formula  space group  system  theory  result
BiVO<sub>4</sub>  P2<sub>1</sub>, monoclinic  without spin polarization  r2SCAN+D3  calculated smallest direct gap 2.07 eV
Na<sub>2</sub>CS<sub>3</sub>  P-62m, hexagonal  -  DFT-HSE06  calculated smallest direct gap 2.12 eV
LiAlF4  Cccm  -  PBE0  calculated smallest direct gap 10.58 eV; ρ 2.54 g/cm3
PI3  R-3  -  DFT-HSE06  calculated smallest direct gap 2.91 eV